With optB88-vdW, we obtain for PtPdSi (No. 194) a V/N of 14.9 A^3/atom.
With DFT-PBEsol, we obtain for In2TeS (Fmmm) (-0.5% biaxial strain in the (001) plane) a strain energy of 0.308 meV atom⁻¹ and a direction-averaged in-plane stress σ_ip (positive for tension) of -0.330 GPa.
With RPBE, we obtain for NiFe₂ (No. 225) a net spin moment of 2.20 μB/atom.
Calculations on antiperovskite Mn₃PdN (No. 221) (ferromagnetic configuration) with DFT-r2SCAN yield a density of states N(E) averaged over approximately E_F ± 0.4 eV of 0.507 states/eV per atom, a spin polarization near the Fermi level of -46.34 % and a maximum site-projected spin moment of 3.613 μ_B.
Calculations on Mg₂GeO₂Se₂ (No. 8) (same cell size and shape as Mg₂GeO₂S₂) with DFT-PBEsol yield a mean nearest-neighbor separation of 2.029 Å and an average first-shell bond length around the Se site of 2.271 Å.
With DFT-PBEsol, we obtain for Sn2SiGeS8 (Pmmm) an E_f of -0.19 eV/atom.
With PET-OMat-S (machine-learned potential), we obtain for V₆GeSi (No. 200) (+1% uniaxial deformation along [001], cell otherwise fixed) a strain energy of 0.905 meV atom⁻¹ and a uniaxial stress (+ tensile, − compressive) of 2.226 GPa.
Calculations on Sr₂TiNbO₆ (No. 123) (-3% biaxial strain parallel to (001)) with MACE-MPA-0 (machine-learned potential) yield a strain energy of 29.65 meV atom⁻¹ and a direction-averaged in-plane stress σ_ip (positive for tension) of -13.10 GPa.
With DFT-PBEsol, we obtain for RuCo₃ (No. 12) (same cell size and shape as FeCo₃) a net spin moment of 0.77 μB/atom.
With DFT-r2SCAN, we obtain for a 2D sheet of WTiSe₃Te a density of states N(E) averaged over approximately E_F ± 0.2 eV of 0.442 states/eV per atom.
With DFT-r2SCAN, we obtain for Hg₂Be₂S₃Se (No. 156) a V/N of 20.6 A^3/atom.
Calculations on RhP₄ (No. 71) with DFT (LDA) (remark: doubtful: it includes the strain energy of another functional's geometry) yield an E_f of -0.02 eV/atom.
With DFT-PBEsol, we obtain for a 2D sheet of HfZrS₂Se₂ (biaxially strained in plane by +3%) a valence band maximum below the vacuum level of 6.13 eV.
With DFT-PBEsol, we obtain for AlNi (No. 166) (ε_biax = +4.5% in the (0001) plane, all other strains zero) a density of states N(E) averaged over approximately E_F ± 0.2 eV of 0.403 states/eV per atom, a mean carrier speed at the Fermi energy of 6.434 10⁵ m/s, a strain energy of 45.57 meV atom⁻¹ and a direction-averaged in-plane stress σ_ip (positive for tension) of 12.12 GPa.
With HSE03, we obtain for LaCu₂InO₄ (No. 12) (+1% biaxial strain parallel to (001)) a calculated VBM–CBM gap of 2.00 eV.
Calculations on Li2NbSbO6 (R-3) (on the lattice of Li2NbBiO6) with DFT-PBE yield a mean nearest-neighbor separation of 2.033 Å and a mean Sb-site bond distance (CN = 6) of 2.043 Å.